DFT results

vanadium dioxide(R), (101) surface, 9.5 Å film by DFT-PBEsol -> electron work function 4.95 eV; vs observed: VO2 (P21/c): work function 4.81 eV
Ga₂NiCa in Cmcm, No. 63, (001) surface, 17.2 Å film by DFT-r2SCAN -> theoretical band gap 0.00 eV
Nb₄B₂SnS in P6̄m2, No. 187, (112̄0) surface, 6.6 Å film by DFT-r2SCAN -> electronic DOS in a window of about ±0.2 eV centered on the Fermi energy 0.593 states/eV per atom
Cu₂AuPd₂, thin film exposing the (001) face, about 9 Å thick ({110} on the underlying tetragonal axes), with Pt for the outermost Pd by DFT-HSE06 -> electron work function 5.19 eV
Cu₄Au₅ in I4/mmm, No. 139 by EAM (force field) (remark: doubtful: it relaxed to a cell whose proportions differ from the given one's by over 8%) -> volume per atom 14.8 Å^3/atom
dolomite-type MnB₂SnO₆, neutral antisite Sn on the Mn sublattice, 40-atom cell by r²SCAN+rVV10 -> net μ_spin per cell 15 Bohr magnetons, maximum spin magnetic moment on a single atom 4.434 Bohr magnetons
CuRh₄Sc₃ in R3̄m, No. 166, (101̄0) surface, 6.4 Å film by HSE12 -> electronic DOS in a window of about ±0.2 eV centered on the Fermi energy 0.315 states/eV per atom
K2SrZn2S4 in C2/m, (010) surface, 6.0 Å film by DFT-HSE06 -> surface formation energy 0.52 J m-2